Computed values

Formula & Space group & System & Theory & Remark & Result \\
\hline
normal-density SiO2 continuous random network generated by bond switching & - & one H2 molecule, saddle-point configuration at one amorphous cell's Si9O9 ring bottleneck, nearest atom 2.13 Å from the center in the gas-free matrix, minimum penetrant–matrix distance H–O 2.24 Å & r²SCAN+rVV10 & the glass is a bond-switching model & Bader charge of the molecule 0.01 e; bond length in the molecule 0.738 Å; largest displacement of an atom of the glass 0.29 Å; strain energy of the glass 0.15 eV \\
HfZrO4 & Pc, monoclinic & C-on-O substitution, polar orthorhombic phase, Hf and Zr in alternate (001) planes, charge +2, on the O site with 2 Hf at 2.12 to 2.24 Å and 2 Zr at 2.15 to 2.26 Å, atom: O with 1 C at 1.50 Å, 2 Zr at 2.14 to 2.35 Å and 1 Hf at 2.26 Å, 1.5 Å from the defect & r2SCAN & - & Bader charge of O (ground state) -1.22 e; change in the Bader charge of O (from the perfect crystal) 0.10 e \\
cubic Y2O3 & Ia-3, cubic & interstitial Mo atom & HSE06 & a lower state may be missing; a further charge may be stable; this method missed its lab check & highest stable charge 6 e; lowest stable charge 0.00 e \\
diamond cubic Si & Fd-3m, cubic & complex formed by an interstitial F atom and a single vacancy, net spin moment: 0 μB for charge +1, 1 μB for charge 0 & HISS & - & mass-weighted displacement ΔQ between the charge states (+1/0) 6.08 amu^½ Å; largest displacement of an atom between the charge states (+1/0) 0.69 Å \\
the gas-phase reaction WH2Cp2 → WH2Cp + Cp & - & - & r²SCAN-D4//PBE0-D3(BJ) & not checked against measurements; a ground state's spin is unsure & reaction enthalpy at 298 K 510.1 kJ/mol \\
amorphous In-Ga-Zn oxide (In:Ga:Zn = 1:3:6) & - & Zn atom (bonded to 4 O; 3.10 Å from the defect) at an O vacancy holding two H (charge +2; as one H on metal and a hydroxyl; the missing O was bonded to 1 Ga and 3 Zn; nearest metals Ga at 1.8 Å, Zn at 2.1 Å, Zn at 2.3 Å, Zn at 2.8 Å and Zn at 3.3 Å) & LAK on r²SCAN geometries & such values missed their lab check; a learned potential made the glass; the structure isn't a minimum in HSE06 & quadrupole coupling C_Q of ⁶⁷Zn 33.6 MHz \\
a-InGaZnO (In:Ga:Zn = 3:1:2) & - & Ga atom (bonded to 4 O; 3.74 Å from the defect) at an O vacancy (charge +2; the missing O was bonded to 1 In and 3 Zn; nearest metals Zn at 2.2 Å, In at 2.3 Å, Zn at 2.5 Å, Zn at 2.5 Å and Zn at 3.4 Å) & HSE06 on r²SCAN geometries & such values missed their lab check; a learned potential made the glass & quadrupole coupling C_Q of ⁷¹Ga 17.2 MHz \\
H2S adsorbed on bare IrO2(110) & - & coverage 0.83 per nm², intact & vdW-DF2 & the same calculation in r2SCAN+rVV10 missed its lab check; the thin slab distorts; at best metastable, as a reacted form is lower in r2SCAN+rVV10 & adsorption energy (negative if bound) -1.63 eV \\